DFT results

Task: estimate the r²SCAN+rVV10 result for the reaction OH* + H* → H2O(g) (recombinative desorption) at an adatom and the nearest rest atom (N-H and Ga-OH) on otherwise H-terminated GaN(0001)-(2×2) with N adatoms (1.05 nm² surface cell) (remark: other bonds change too).
Answer: ΔZPE of reaction (to separated products) -0.08 eV

Task: estimate the r²SCAN+rVV10 result for the reaction Ga-O + HBr → Ga-Br + H-O of one molecule with one Ga-O bond in a-InGaZnO₄ (typical 1.89 Å bond, attacked Ga [5 O], leaving O [2 Ga, 1 Zn, 1 In, 97°, 99° and 136° to the bond]) (remark: a learned potential made the glass; other bonds change too; the molecule falls apart with no barrier; the attacked bond doesn't fully break; includes a lasting rearrangement of the glass).
Answer: change in zero-point energy on reaction (from the free molecule and the empty glass) 0.18 eV

Task: estimate the r²SCAN+rVV10 result for the reaction H(g) + H* → H2(g) (abstraction by a radical) at a surface Si atom on H-covered 3C-SiC(001) 2×1 surface (1.52 nm² surface cell).
Answer: zero-point correction to ΔE_rxn, from the separated reactants to the separated products 0.04 eV

Task: estimate the r²SCAN+rVV10 result for the reaction Ga(CH3)2* → GaCH3* + CH3* (decomposition of an adsorbed fragment; the group's CH3 moves to a surface Si atom that is three or more bonds from its site, and its Ga atom bonds to a surface Ge atom that is two bonds from its site) at the two atoms of one dimer (Si-Ga(CH3)2 and Si-CH3) on otherwise clean Si₀.₅Ge₀.₅(001)(2×1) of an unrelaxed epilayer lattice-locked to silicon, −2.0% biaxial strain (2.36 nm² surface cell) (remark: a state with two lone dangling bonds may have a lower, spin-polarized form; one random arrangement of the alloy; the reference surface isn't in its lowest form; the reference surface relaxed to a lower form).
Answer: zero-point vibrational energy (ZPVE) correction to the reaction energy 0.05 eV

Q: What does r²SCAN+rVV10 give for the reaction O-H* + O-Mg(C5H5)* → (O)2Mg* + CpH (later ligand exchange; following O-H* + MgCp2 → O-Mg(C5H5)* + CpH; the grafted Mg is bonded to one O and one OH of the surface) on α-cristobalite SiO₂(101) at a hydroxyl coverage of 4.9 nm⁻² (one OH per silanol Si) (1.63 nm² supercell) (remark: may be largely strain)?
A: The ΔZPE of the reaction to the separated products is -0.04 eV.

Q: What does r²SCAN+rVV10 give for the etch step (*N)SiF3 + HF(g) + HF(g) → *NH + HF(g) + SiF4(g) (HF breaking the last Si-N back bond, with a second HF as the proton's relay; once the site has reacted with 2 HF; the site also has a dative bond to *NH2) on a-Si₃N₄ (NH₂ areal density = 4.3 nm⁻², NH areal density = 4.3 nm⁻²) (Si site, nearest neighbors before the step: F 1.61 Å, F 1.61 Å, F 1.63 Å, N 1.73 Å, N 2.15 Å, bond broken: 1.73 Å, cell area: 1.16 nm²) (remark: its edge-sharing tetrahedra may be unusually reactive; one patch of a glass that a learned potential made; one site of one small amorphous model; the surface is metastable, as it has a lower form)?
A: The change in zero-point energy from isolated reactants to isolated products is 0.06 eV.

Q: What does r²SCAN+rVV10 give for the reaction Si-O + HBr → Si-Br + H-O of one molecule with one Si-O bond in amorphous Si₄₂C₁₀O₆₄ cell representing H-free SiOC with 9 at.% C (single typical site: bond length 1.66 Å, Si under attack with 3 O and 1 C neighbors, departing O with 2 Si neighbors and a bond angle of 129°) (remark: the glass is a bond-switching model; the attacked bond doesn't fully break)?
A: The change in zero-point energy on reaction (from the free molecule and the empty glass) is 0.16 eV.

Q: What does r²SCAN+rVV10 give for the reaction Si-N + CH3OH → Si-OCH3 + H-N of one molecule with one Si-N bond in amorphous SiOCN network in which 11% of the atoms are hydrogen (simulation cell Si₄₀O₄₀N₁₈C₁₀H₁₄) (Si–N scission at a site chosen as representative, 1.78 Å bond, target Si bound to 1 O, 2 N and 1 C, leaving-group N shared by 3 Si with its other bonds at 109° and 126° to the cleaved one) (remark: the glass is a bond-switching model; the attacked bond doesn't fully break)?
A: The change in zero-point energy on reaction (from the free molecule and the empty glass) is 0.09 eV.